First-principles data

crystal & system & method & remark & initial-state O 1s binding-energy shift (relative to its element's mean in the defect-free film) [eV] & initial-state O 1s binding-energy shift (relative to the same atom without the defect) [eV] \\
\hline
InGaZnO4 quenched into the amorphous state at 270 K ps⁻¹ & O atom (bonded to 1 In and 3 Zn; 3.89 Å from the defect) at an O vacancy holding one H (charge +1; as H on metal; the missing O was bonded to 1 In, 1 Ga and 1 Zn; nearest metals Ga at 2.0 Å, In at 2.1 Å, Zn at 2.7 Å, In at 3.1 Å and Ga at 3.4 Å) & r2SCAN & not checked against measurements; a learned potential made the glass; without the cell's charged background, about 0.2 eV higher per unit of positive charge; with the core hole its sign may differ & 0.27 & 0.02 \\